Ta7Co (Im-3m) | DFT-PBEsol | Poisson's ratio (Hill average) 0.396 | longitudinal speed of sound in a polycrystal 4.076 km/s | transverse speed of sound in a polycrystal 1.690 km/s | elastic Debye temperature 222.9 K